Calculated properties

O monovacancy near the interface of SnO(001) capped with amorphous Al2O3, interface 2, 1.5 Å into a-Al2O3, site CN = 3 (Al), ε_F at VBM of SnO, μ set by the O2 molecule / r2SCAN+rVV10 (remark: one site in one model; not checked against measurements) / formation energy (q = +1): 7.21 eV / formation energy (q = 0): 6.68 eV
Al2SbAs (space group P-4m2, No. 115), Nb substituting for Al (Nb_{Al}), ordered phase of the alloy / hybrid DFT (HSE06) / 300 K emission peak width (FWHM) for capture of a CBM electron by the +1 charge state: 0.21 eV
Si(100)-(2×1), with one H on each dimer atom, reaction Si-H* + NiCp2 → Si-Ni(C5H5)* + CpH (ligand exchange on a hydrogen-ended surface), 1.18 nm² cell / r2SCAN+rVV10 / ZPE(adsorbed state before reaction) − ZPE(separated reactants): 0.01 eV / zero-point energy correction to the reaction energy from the separated reactants to the separated products: 0.06 eV
bare Mo(110), band of the in-plane vibration of H bonded to three Mo (the lower in wavenumber of 2 such; one mode per cell) at the reacting site before the step C5H5* + H* → CpH (earlier: CpH dissociates at a bond to H), 1.1 nm² cell / rev-vdW-DF2 (remark: such values missed their lab check in r2SCAN+rVV10) / ν̃_harm: 736 cm⁻¹
wurtzite GaN (space group P63mc), Ca on Ga's site next to Si on Ga's site, charge +1, spin 1/2, about C1 symmetry, nucleus: Ga with 4 N at 1.92 to 1.98 Å, 1.98 Å from the atom with the most spin / hybrid DFT (HSE06) / ⁶⁹Ga quadrupole coupling constant: 25.3 MHz / η: 0.38 / integrated spin magnetization in the atom's Voronoi volume: -0.005 electrons / site-projected net spin of s character (PAW sphere): -0.005 electrons / site-projected net spin of p character (PAW sphere): -0.011 electrons / d-orbital spin population in the atom's PAW sphere: 0.009 electrons
m-HfO2, Ba–Zr defect pair (Ba_{Hf}–Zr_{Hf}), defect charge -1, electron spin 1/2, point symmetry ~C1 / DD-PBE0 on HSE06 geometries (remark: this charge is never the stable one) / N↑ − N↓ summed over all Ba atoms: 0.02 electrons / N↑ − N↓ summed over all Hf atoms: -0.03 electrons / N↑ − N↓ summed over all O atoms: 1.00 electrons / N↑ − N↓ summed over all Zr atoms: 0.00 electrons
solution equilibrium [Mn(H2O)6]^3+ + C5H7O2^- <=> [Mn(C5H7O2)(H2O)4]^2+ + 2 H2O with water as the solvent, ligand, in any protonation state: acetylacetonate / r2SCAN-D4/SMD//B3LYP-D4 with no outer waters (remark: the same calculation in ωB97M-V/SMD missed its lab check; the method's mean absolute error on like measurements is 10.1 log units) / base-10 logarithm of the binding constant K at 25 °C: 35.1
reaction Rh(EtCp)(cod)* → Rh(cod)* + (EtCp)* on Rh(111) precovered with 10.2 H per nm², 1.57 nm² cell, cod: 1,5-cyclooctadiene / harmonic transition-state theory on rev-vdW-DF2 (remark: this method missed its lab check on clean surfaces' barriers; the path may rise further; any barrier to entering the layer is left out; only an estimate, as no saddle converged; may be too fast, as any rise to the separated fragments isn't counted) / log10 of the probability of reaction per impinging gas molecule at 300 °C, provided the layer does not block it: 0.0
amorphous HfO2/amorphous In3GaZn2O8 heterostructure, In atom (bonded to 5 O at 2.05 to 2.32 Å and 1 H at 2.13 Å; bonded to the added H; 3.3 Å into the amorphous In3GaZn2O8 from the interface) at an O vacancy with added 2 H (charge +2; 1.3 Å into the amorphous In3GaZn2O8 from the interface) in a stack / r2SCAN ΔSCF on HSE06 geometries (remark: atoms' shifts narrowly missed their lab check; one small model of the interface) / In 3d core-level shift relative to the same atom in the defect-free structure: 0.46 eV
bixbyite Y2O3, interstitial vanadium, most stable configuration on the diffusion path / DFT (r2SCAN) (remark: the supercell may bias an open shell's anisotropy; not checked against measurements) / lowest principal value of the defect elastic dipole, q = +2, Fermi energy at the valence-band maximum (expansion positive): 4.8 eV / middle of the three eigenvalues of the elastic dipole P, charge state q = +2, Fermi level pinned at the VBM, P > 0 for expansion: 4.8 eV / largest principal value of the elastic dipole tensor in charge state +2 with the Fermi level at the VBM (positive for lattice expansion): 11.7 eV
a 6-atom Sn cluster on monolayer 1T-PtSe2, lowest form found, unreacted with the surface / HSE06+D3(BJ)//r2SCAN+rVV10 (remark: the same calculation in r2SCAN+rVV10 missed its lab check) / E_b = [n E_adatom/slab − E_cluster/slab − (n − 1) E_slab]/n: 1.23 eV / per-atom atomization energy of the supported cluster, to free atoms and the bare surface: 2.90 eV / dissociation energy into adsorbed 4-atom and 2-atom clusters: 1.77 eV
Ta (space group Im-3m), Sb on Ta's site at the 1/2⟨111⟩ edge dislocation, Burgers vector 1/2⟨111⟩, line along ⟨112⟩, glide plane (110), one defect per 8.0 Å of line / r2SCAN on PBEsol geometries (remark: this method missed its lab check) / E_b to the dislocation, positive if attractive: 0.14 eV
InAl3As4 (space group P-43m, No. 215), interstitial Mg (Mg_{i}), ordered phase of the alloy / hybrid DFT (HSE06) (remark: the guest may have taken a host atom's site) / d_NN(Mg–As) at q = 0: 2.44 Å
rutile TiO2 (space group P42/mnm, No. 136), Hg substituting for Ti (Hg_{Ti}), net spin moment: 0 μB for charge +2, 1 μB for charge +1 / HISS (remark: one charge is never the lowest (negative U); depends on the cell's size; such values missed their lab check) / 0 K emission peak width (FWHM) for capture of a CBM electron by the +2 charge state: 0.67 eV
AlN(0001) slab with three F adatoms per four first-layer Al atoms, C atom (bonded to 3 H and N; C-N 1.49 Å) of intact adsorbed HNMe2, adsorbed at an areal density of 1.00/nm² / PBEsol ΔSCF on r2SCAN+rVV10 geometries (remark: its lab check passed, but had no case like this; the slab has an unscreened polarization field; the slab's own field lowers the top's lines by roughly 0.55 eV against the substrate's; a bond of the surface opens) / BE(C 1s) relative to E_vac of the surface prior to adsorption (single-line experimental calibration): 291.64 eV
cubic La2O3 (space group Ia-3, No. 206), interstitial Ti (Ti_{i}) / DD-RSH-CAM (remark: a lower state may be missing; this method missed its lab check on levels) / ZPL (h⁺ capture at q = +3): 3.83 eV / reorganization energy for hole capture by the q = +3 defect: 1.46 eV / average phonon energy for hole capture in charge state +3: 69 meV / Huang–Rhys factor (lower bound) for hole capture in the +3 charge state: 21.2 / classical activation barrier to radiationless hole capture at a centre of charge +3: 0.96 eV / PL band maximum ħω_max for radiative capture of a VBM hole in charge state +3: 2.37 eV
amorphous In-Ga-Zn oxide (In:Ga:Zn = 1:1:4), O atom (bonded to 1 Ga and 3 Zn; 2.69 Å from the defect) at an O vacancy holding one H (charge +1; as H on metal; the missing O was bonded to 2 Ga and 2 Zn; nearest metals Ga at 1.8 Å, Ga at 1.9 Å, Zn at 2.5 Å, Zn at 2.7 Å and Zn at 3.3 Å) / DFT (r2SCAN) (remark: such values missed their lab check; a learned potential made the glass; includes a lasting rearrangement of the glass) / ¹⁷O quadrupolar coupling constant C_Q: -1.70 MHz / quadrupole asymmetry parameter η: 0.76
bare (0001) surface of α-Al2O3, intact adsorbed SiH2(NMe2)2, adsorbed at an areal density of 0.73/nm² / r2SCAN on r2SCAN+rVV10 geometries (remark: partly dissociated, with a bond stretched by over 18%; a bond of the surface opens) / vacuum-level shift upon adsorption (vs. the adsorbate-free surface): -0.41 eV
clean (11-20) surface of the 4H polytype of SiC, C atom (in C5H7O2; bonded to O and 3 C; one of 2 alike) of reacted acetylacetone (enol) (split into C5H7O2 (on C and Si) and H (on C)), adsorbed at an areal density of 0.93/nm² / PBEsol ΔSCF on r2SCAN+rVV10 geometries (remark: other products may be lower) / BE(C 1s) relative to E_vac of the surface prior to adsorption (single-line experimental calibration): 291.23 eV / C 1s CLS relative to the substrate component: 3.13 eV
MgF2 (110) surface, ligand transfer F* + AlCl(CH3)2 → CH3* + AlFCl(CH3), which hands CH3 to a top Mg atom (originally bonded to 5 F), 1.58 nm² slab cell / transition-state theory on rev-vdW-DF2//r2SCAN+rVV10 (remark: r2SCAN+rVV10 missed its lab check on barriers; a higher saddle may lie on the way; a lower path may exist; the barrier may be largely the molecule's release from another site; the products lie above the transition state; the saddle may be that of another motion) / log10 of the gas-surface reaction rate per open site in s⁻¹ at 1 Torr and 350 °C, gas phase as the initial state: -0.9 / log10 of the kinetic constant in s⁻¹ for the adsorbed molecule passing over the barrier at 150 °C: -6.6 / log10 of the kinetic constant in s⁻¹ for the adsorbed molecule passing over the barrier at 250 °C: -2.9 / log10 of the kinetic constant in s⁻¹ for the adsorbed molecule passing over the barrier at 350 °C: -0.5
amorphous Ga-Zn-O with Ga:Zn = 1:1, O atom (bonded to 1 Ga and 2 Zn; to 1 Ga and 3 Zn without the defect; 2.42 Å from the defect) at interstitial H (charge -1; as a hydroxyl; nearest metals Zn at 2.3 Å, Zn at 2.4 Å, Ga at 2.6 Å, Zn at 2.9 Å and Ga at 2.9 Å) / DFT (r2SCAN) (remark: such values missed their lab check; a learned potential made the glass; metals trap two of the electrons; includes a lasting rearrangement of the glass) / ¹⁷O quadrupolar coupling constant C_Q: 5.53 MHz / quadrupole asymmetry parameter η: 0.58
Ga2O3 in the amorphous phase, O atom (bonded to 3 Ga; 2.69 Å from the defect) (the lower in coupling of 2 such) at an O vacancy (charge +2; the missing O was bonded to 3 Ga; nearest metals Ga at 1.9 Å, Ga at 2.4 Å, Ga at 2.7 Å, Ga at 3.0 Å and Ga at 3.2 Å) / DFT (r2SCAN) (remark: such values missed their lab check; a learned potential made the glass) / ¹⁷O quadrupolar coupling constant C_Q: 5.42 MHz / quadrupole asymmetry parameter η: 0.23
CH3CH(CH3)OH(ads) → CH3C(CH3)OH(ads) + H(ads) on Ir(111) at a CO precoverage of 7.8 nm⁻², slab cell with a surface area of 1.03 nm² / r2SCAN+rVV10//rev-vdW-DF2 (remark: the same calculation in rev-vdW-DF2 missed its lab check on clean surfaces' barriers; the barrier may be too high, as the path starts above the reactants' lowest state; the layer rearranges into a higher form than its reference, and a lower one may exist; the barrier may be too low, as DFT didn't follow the whole path; any barrier to entering the layer is left out) / saddle-point energy with respect to the gaseous reactant: -0.04 eV
β-phase Ga2O3(-201) with an amorphous Al2O3 overlayer, Al atom (bonded to 1 H at 1.69 Å and 3 O at 1.77 to 1.78 Å; bonded to the added H; 0.5 Å into the amorphous Al2O3 from the interface) at an O vacancy with added 2 H (charge +2; 0.6 Å into the amorphous Al2O3 from the interface) in a stack / PBEsol ΔSCF on HSE06 geometries (remark: atoms' shifts narrowly missed their lab check; one small model of the interface; the glass has partly ordered; atoms move off their sites; the frozen core made Al's shifts 12% off in test molecules) / Al 2p core-level shift relative to the same atom in the defect-free structure: 0.34 eV / initial-state contribution to the Al 2p core-level shift relative to the same atom without the defect: 0.57 eV / screening part of the defect-induced Al 2p core-level shift (same atom, with vs. without the defect): -0.23 eV